First-principles data

2H-tungsten(IV) selenide, chlorine–vacancy complex (Cl(Se)–Vac(Se)), 2H polytype, at the measured lattice, charge +1, C3v symmetry, local vibrational mode: the only one | RPBE (remark: may lie within the host's longitudinal optical band) | harmonic frequency: 320 cm-1
Sn substituted at the W position in non-crystalline Ta₄₀W₃₅Si₂₅, mean value over the sites sampled | r2SCAN (remark: not checked against measurements; a learned potential made the glass; only 1 site gave a value; sites were chosen for an easy hop of the host's atom) | solute–vacancy binding energy for an adjacent W vacancy (positive = attraction): 0.16 eV | ΔE‡ for the hop into a neighboring W vacancy: 1.03 eV | ΔE_a vs W self-diffusion, vacancy hop (barrier difference − binding): -1.90 eV
c-[C(CH)CCCCH(O)]* → CHC(C)CH(O)CC* on Ir(100) | harmonic transition-state theory on r2SCAN+rVV10//rev-vdW-DF2 (remark: the same calculation in rev-vdW-DF2 missed its lab check on barriers) | log10 k_f(200 °C) in s⁻¹: 5.2 | log10 k_f(300 °C) in s⁻¹: 6.7 | log10 k_f(400 °C) in s⁻¹: 7.7 | base-10 logarithm of the reverse reaction rate constant in s⁻¹ at 300 °C: 3.2
Rh(PF₃)₄ + H₂ abstraction channel of the gas-phase H + RhH(PF₃)₄ reaction | transition-state theory with Eckart tunneling on PW6B95-D3(BJ)//ωB97X-D3(BJ) (remark: not checked against measurements) | log₁₀ of the rate coefficient in cm³ molecule⁻¹ s⁻¹ at 100 °C in the high-pressure limit: -10.4 | log₁₀ of the rate coefficient in cm³ molecule⁻¹ s⁻¹ at 200 °C in the high-pressure limit: -10.4 | log₁₀ of the rate coefficient in cm³ molecule⁻¹ s⁻¹ at 300 °C in the high-pressure limit: -10.3 | log₁₀ of the rate coefficient in cm³ molecule⁻¹ s⁻¹ at 400 °C in the high-pressure limit: -10.3
one Cl atom on free-standing monolayer 1H-MoS2 with O in place of one S of the upper face, at the transition state for passing through | r2SCAN+rVV10 (remark: bonds of the sheet break open; new bonds form within the sheet) | largest harmonic wavenumber from the guest-only partial Hessian (sheet frozen): 445 cm-1 | 2nd highest guest harmonic frequency in the rigid-sheet approximation: 252 cm-1 | harmonic vib. freq. of the guest (3rd highest, fixed host): 169 cm-1
amorphous oxide of In and Ga in the atomic ratio 1:2, metal atom (of those within 4 Å) whose 1s level changes most at interstitial H (charge +1) | r2SCAN (remark: such values missed their lab check, which had only other elements; a learned potential made the glass; some sites aren't minima in HSE06; some sites include a lasting rearrangement of the glass) | unsigned ¹¹⁵In QCC (C_Q), avg. of 11 In sites: 241 MHz | minimum magnitude of the ¹¹⁵In quadrupolar coupling constant C_Q over 11 In sites: 145 MHz | largest ¹¹⁵In NMR quadrupolar coupling magnitude C_Q among 11 sites where the atom in question is indium: 425 MHz | standard deviation (1σ) of the magnitude of the ¹¹⁵In quadrupolar coupling constant C_Q over 11 In sites: 86 MHz | unsigned ¹¹⁵In QCC (C_Q), avg. of the 3 sites with In–O CN of 5: 208 MHz | unsigned ¹¹⁵In QCC (C_Q), avg. of the 7 sites with In–O CN of 6: 251 MHz
(010) face of orthorhombic NiSi (Pnma, b shortest), initially bare, with nitrogen adsorbed at an areal density of 10.6 atoms nm⁻², removal of one surface atom as Ni(g), A = 1.13 nm² per surface cell | r2SCAN+rVV10 (remark: not checked against measurements; a rebuilt layer, which a real surface needn't reach; an upper bound; the starting surface has a lower form) | ΔE_rem (minimum over sites found, any ligands supplied by the surface): 5.28 eV
interstitial fluorine at the Σ3 (111)[1-10] symmetric tilt grain boundary in NiAl with the CsCl structure, solute concentration per unit boundary area: 1.76 nm⁻² | r2SCAN (remark: not checked against measurements) | segregation energy at the most favorable site relative to the corresponding bulk NiAl site, negative if segregating: -1.61 eV
bixbyite diindium trioxide, hafnium–magnesium complex (Hf(In)–Mg(In)), charge +1, spin 1/2, on the In site with 6 O at a mean 2.18 Å and the In site with 6 O at a mean 2.19 Å, about C1 symmetry, nucleus: Hf with 6 O at 2.04 to 2.18 Å, part of the defect, 4.98 Å from the atom with the most spin | r2SCAN on HSE06 geometries | spin density integrated over the atom's Voronoi cell: 0.000 electrons
interstitial O near the interface of amorphous HfO2 on amorphous InGaZn4O7, 1.0 Å into the amorphous InGaZn4O7 from interface 2, bonded to 2 O at charge +2, bonded to 2 Hf + 1 Zn at charge -2 | HSE06 (remark: one site in one model; a metastable level; the glass itself may hold the carrier; the defect moves or rebonds away from this site; this method missed its lab check) | defect level (+1/0) above E_V of a-InGaZn₄O₇: 0.64 eV | conduction band minimum of amorphous InGaZn₄O₇ minus the (+1/0) charge transition level: 1.83 eV | defect level (+1/0) above E_V of a-HfO₂: 0.66 eV | conduction band minimum of amorphous HfO₂ minus the (+1/0) charge transition level: 4.89 eV
AlN (aluminium nitride), magnesium–sulfur complex (Mg(Al)–S(N)), charge +1, spin 1/2, about Cs symmetry, nucleus: Al with 4 N at 1.87 to 1.90 Å, 1.9 Å from the atom with the most spin, mean of 2 alike | PBEsol on HSE06 geometries (remark: the sign means little, as η is near 1) | ²⁷Al nuclear quadrupole coupling constant (NQCC): 2.87 MHz
Rh interstitial in a-Al₃O₃N, q = +1, E_F = E_g/2 above the VBM, average of the lowest-energy sites of all cells | PBEsol on r2SCAN geometries (remark: not checked against measurements; a learned potential made the glass) | insertion energy relative to bulk Rh: 2.53 eV | solution energy referenced to the isolated Rh atom: -4.15 eV